r2SCAN+rVV10 predicts that SnO2-ZnO-ZrO2-In2O3 glass (32.1 mol% ZnO, 8.3 mol% ZrO2 and 3.6 mol% In2O3, balance SnO2) (remark: a learned potential made the glass; this method failed its lab check; its conductivities tend to be low) has a vibrational thermal conductivity at 100 K in the Allen–Feldman model of 0.452 W m⁻¹ K⁻¹, a vibrational thermal conductivity at 150 K in the Allen–Feldman model of 0.602 W m⁻¹ K⁻¹, a vibrational thermal conductivity at 200 K in the Allen–Feldman model of 0.705 W m⁻¹ K⁻¹, a vibrational thermal conductivity at 250 K in the Allen–Feldman model of 0.777 W m⁻¹ K⁻¹, a vibrational thermal conductivity at 400 K in the Allen–Feldman model of 0.887 W m⁻¹ K⁻¹ and a vibrational thermal conductivity at 500 K in the Allen–Feldman model of 0.921 W m⁻¹ K⁻¹.
r2SCAN+rVV10 predicts that Al2O3-doped SiO2 glass (14.9 mol% Al2O3) (remark: a learned potential made the glass; the cells have voids; this method failed its lab check; its conductivities tend to be low) has a vibrational thermal conductivity at 600 K in the Allen–Feldman model of 1.10 W m⁻¹ K⁻¹.
r2SCAN+rVV10 gives Si0.57Sr0.35Al0.08OxNy glass (N/(N+O) = 0.36) (remark: a learned potential made the glass; this method failed its lab check; its conductivities tend to be low) a vibrational thermal conductivity at 100 K in the Allen–Feldman model of 0.357 W m⁻¹ K⁻¹, a vibrational thermal conductivity at 150 K in the Allen–Feldman model of 0.482 W m⁻¹ K⁻¹, a vibrational thermal conductivity at 200 K in the Allen–Feldman model of 0.570 W m⁻¹ K⁻¹, a vibrational thermal conductivity at 250 K in the Allen–Feldman model of 0.634 W m⁻¹ K⁻¹, a vibrational thermal conductivity at 400 K in the Allen–Feldman model of 0.747 W m⁻¹ K⁻¹ and a vibrational thermal conductivity at 500 K in the Allen–Feldman model of 0.787 W m⁻¹ K⁻¹.
r2SCAN+rVV10 predicts that amorphous Hf52Al48 oxynitride with 50% N (remark: a learned potential made the glass; this method failed its lab check; its conductivities tend to be low) has a vibrational thermal conductivity at 100 K in the Allen–Feldman model of 0.339 W m⁻¹ K⁻¹, a vibrational thermal conductivity at 150 K in the Allen–Feldman model of 0.491 W m⁻¹ K⁻¹, a vibrational thermal conductivity at 200 K in the Allen–Feldman model of 0.616 W m⁻¹ K⁻¹, a vibrational thermal conductivity at 250 K in the Allen–Feldman model of 0.713 W m⁻¹ K⁻¹, a vibrational thermal conductivity at 400 K in the Allen–Feldman model of 0.880 W m⁻¹ K⁻¹ and a vibrational thermal conductivity at 500 K in the Allen–Feldman model of 0.935 W m⁻¹ K⁻¹.
r2SCAN+rVV10 predicts that SiO2-Al2O3-Y2O3 glass (21.6 mol% Al2O3 and 13.5 mol% Y2O3, balance SiO2) (remark: a learned potential made the glass; this method failed its lab check; its conductivities tend to be low) has a vibrational thermal conductivity at 100 K in the Allen–Feldman model of 0.416 W m⁻¹ K⁻¹, a vibrational thermal conductivity at 150 K in the Allen–Feldman model of 0.581 W m⁻¹ K⁻¹, a vibrational thermal conductivity at 200 K in the Allen–Feldman model of 0.697 W m⁻¹ K⁻¹, a vibrational thermal conductivity at 250 K in the Allen–Feldman model of 0.782 W m⁻¹ K⁻¹, a vibrational thermal conductivity at 400 K in the Allen–Feldman model of 0.928 W m⁻¹ K⁻¹ and a vibrational thermal conductivity at 500 K in the Allen–Feldman model of 0.979 W m⁻¹ K⁻¹.
r2SCAN+rVV10 predicts that amorphous Al59Ge41 oxide (remark: a learned potential made the glass; this method failed its lab check; its conductivities tend to be low) has a vibrational thermal conductivity at 100 K in the Allen–Feldman model of 0.444 W m⁻¹ K⁻¹, a vibrational thermal conductivity at 150 K in the Allen–Feldman model of 0.643 W m⁻¹ K⁻¹, a vibrational thermal conductivity at 200 K in the Allen–Feldman model of 0.788 W m⁻¹ K⁻¹, a vibrational thermal conductivity at 250 K in the Allen–Feldman model of 0.893 W m⁻¹ K⁻¹, a vibrational thermal conductivity at 400 K in the Allen–Feldman model of 1.07 W m⁻¹ K⁻¹ and a vibrational thermal conductivity at 500 K in the Allen–Feldman model of 1.13 W m⁻¹ K⁻¹.
r2SCAN+rVV10 predicts that amorphous Nb58La42 oxide (remark: a learned potential made the glass; this method failed its lab check; its conductivities tend to be low) has a vibrational thermal conductivity at 100 K in the Allen–Feldman model of 0.373 W m⁻¹ K⁻¹, a vibrational thermal conductivity at 150 K in the Allen–Feldman model of 0.491 W m⁻¹ K⁻¹, a vibrational thermal conductivity at 200 K in the Allen–Feldman model of 0.574 W m⁻¹ K⁻¹, a vibrational thermal conductivity at 250 K in the Allen–Feldman model of 0.634 W m⁻¹ K⁻¹, a vibrational thermal conductivity at 400 K in the Allen–Feldman model of 0.731 W m⁻¹ K⁻¹ and a vibrational thermal conductivity at 500 K in the Allen–Feldman model of 0.762 W m⁻¹ K⁻¹.
r2SCAN+rVV10 gives amorphous Al76Zr18Si6 oxide (remark: a learned potential made the glass; this method failed its lab check; its conductivities tend to be low) a vibrational thermal conductivity at 100 K in the Allen–Feldman model of 0.501 W m⁻¹ K⁻¹, a vibrational thermal conductivity at 150 K in the Allen–Feldman model of 0.776 W m⁻¹ K⁻¹, a vibrational thermal conductivity at 200 K in the Allen–Feldman model of 0.987 W m⁻¹ K⁻¹, a vibrational thermal conductivity at 250 K in the Allen–Feldman model of 1.14 W m⁻¹ K⁻¹, a vibrational thermal conductivity at 400 K in the Allen–Feldman model of 1.41 W m⁻¹ K⁻¹ and a vibrational thermal conductivity at 500 K in the Allen–Feldman model of 1.49 W m⁻¹ K⁻¹.
r2SCAN+rVV10 predicts that La2O3-SiO2-HfO2-Al2O3 glass (34.8 mol% SiO2, 13.6 mol% HfO2 and 4.5 mol% Al2O3, balance La2O3) (remark: a learned potential made the glass; this method failed its lab check; its conductivities tend to be low) has a vibrational thermal conductivity at 100 K in the Allen–Feldman model of 0.385 W m⁻¹ K⁻¹, a vibrational thermal conductivity at 150 K in the Allen–Feldman model of 0.501 W m⁻¹ K⁻¹, a vibrational thermal conductivity at 200 K in the Allen–Feldman model of 0.580 W m⁻¹ K⁻¹, a vibrational thermal conductivity at 250 K in the Allen–Feldman model of 0.633 W m⁻¹ K⁻¹, a vibrational thermal conductivity at 400 K in the Allen–Feldman model of 0.714 W m⁻¹ K⁻¹ and a vibrational thermal conductivity at 500 K in the Allen–Feldman model of 0.739 W m⁻¹ K⁻¹.
r2SCAN+rVV10 gives Ge26S13Se61 glass (remark: a learned potential made the glass; this method failed its lab check; its conductivities tend to be low) a vibrational thermal conductivity at 100 K in the Allen–Feldman model of 0.119 W m⁻¹ K⁻¹, a vibrational thermal conductivity at 150 K in the Allen–Feldman model of 0.127 W m⁻¹ K⁻¹, a vibrational thermal conductivity at 200 K in the Allen–Feldman model of 0.131 W m⁻¹ K⁻¹, a vibrational thermal conductivity at 250 K in the Allen–Feldman model of 0.133 W m⁻¹ K⁻¹, a vibrational thermal conductivity at 400 K in the Allen–Feldman model of 0.135 W m⁻¹ K⁻¹ and a vibrational thermal conductivity at 500 K in the Allen–Feldman model of 0.136 W m⁻¹ K⁻¹.
r2SCAN+rVV10 predicts that In2O3-WO3-ZnO glass (28.6 mol% WO3 and 12.7 mol% ZnO, balance In2O3) (remark: a learned potential made the glass; this method failed its lab check; its conductivities tend to be low) has a vibrational thermal conductivity at 100 K in the Allen–Feldman model of 0.413 W m⁻¹ K⁻¹, a vibrational thermal conductivity at 150 K in the Allen–Feldman model of 0.534 W m⁻¹ K⁻¹, a vibrational thermal conductivity at 200 K in the Allen–Feldman model of 0.616 W m⁻¹ K⁻¹, a vibrational thermal conductivity at 250 K in the Allen–Feldman model of 0.673 W m⁻¹ K⁻¹, a vibrational thermal conductivity at 400 K in the Allen–Feldman model of 0.761 W m⁻¹ K⁻¹ and a vibrational thermal conductivity at 500 K in the Allen–Feldman model of 0.787 W m⁻¹ K⁻¹.
r2SCAN+rVV10 gives Ge0.2222Sb0.2222Se0.5556 glass (remark: a learned potential made the glass; this method failed its lab check; its conductivities tend to be low) a vibrational thermal conductivity at 600 K in the Allen–Feldman model of 0.166 W m⁻¹ K⁻¹.
r2SCAN+rVV10 predicts that La2O3-SiO2-ZrO2 glass (28.4 mol% SiO2 and 22.4 mol% ZrO2, balance La2O3) (remark: a learned potential made the glass; this method failed its lab check; its conductivities tend to be low) has a vibrational thermal conductivity at 100 K in the Allen–Feldman model of 0.384 W m⁻¹ K⁻¹, a vibrational thermal conductivity at 150 K in the Allen–Feldman model of 0.507 W m⁻¹ K⁻¹, a vibrational thermal conductivity at 200 K in the Allen–Feldman model of 0.590 W m⁻¹ K⁻¹, a vibrational thermal conductivity at 250 K in the Allen–Feldman model of 0.645 W m⁻¹ K⁻¹, a vibrational thermal conductivity at 400 K in the Allen–Feldman model of 0.727 W m⁻¹ K⁻¹ and a vibrational thermal conductivity at 500 K in the Allen–Feldman model of 0.752 W m⁻¹ K⁻¹.
r2SCAN+rVV10 gives amorphous As38Sb23Te39 (remark: a learned potential made the glass; this method failed its lab check; its conductivities tend to be low) a vibrational thermal conductivity at 600 K in the Allen–Feldman model of 0.141 W m⁻¹ K⁻¹.
r2SCAN+rVV10 predicts that As12Ge8S80 glass (remark: a learned potential made the glass; this method failed its lab check; its conductivities tend to be low) has a vibrational thermal conductivity at 100 K in the Allen–Feldman model of 0.136 W m⁻¹ K⁻¹, a vibrational thermal conductivity at 150 K in the Allen–Feldman model of 0.147 W m⁻¹ K⁻¹, a vibrational thermal conductivity at 200 K in the Allen–Feldman model of 0.152 W m⁻¹ K⁻¹, a vibrational thermal conductivity at 250 K in the Allen–Feldman model of 0.155 W m⁻¹ K⁻¹, a vibrational thermal conductivity at 400 K in the Allen–Feldman model of 0.159 W m⁻¹ K⁻¹ and a vibrational thermal conductivity at 500 K in the Allen–Feldman model of 0.160 W m⁻¹ K⁻¹.
r2SCAN+rVV10 gives Hf0.66Si0.34O2 glass (remark: a learned potential made the glass; this method failed its lab check; its conductivities tend to be low) a vibrational thermal conductivity at 100 K in the Allen–Feldman model of 0.337 W m⁻¹ K⁻¹, a vibrational thermal conductivity at 150 K in the Allen–Feldman model of 0.454 W m⁻¹ K⁻¹, a vibrational thermal conductivity at 200 K in the Allen–Feldman model of 0.541 W m⁻¹ K⁻¹, a vibrational thermal conductivity at 250 K in the Allen–Feldman model of 0.606 W m⁻¹ K⁻¹, a vibrational thermal conductivity at 400 K in the Allen–Feldman model of 0.719 W m⁻¹ K⁻¹ and a vibrational thermal conductivity at 500 K in the Allen–Feldman model of 0.758 W m⁻¹ K⁻¹.